{"compound": "ordered In₀.₄Ga₀.₄Al₀.₂N", "space_group": "#44", "method": "DFT-r2SCAN", "calculated minimum direct band gap [eV]": 1.305}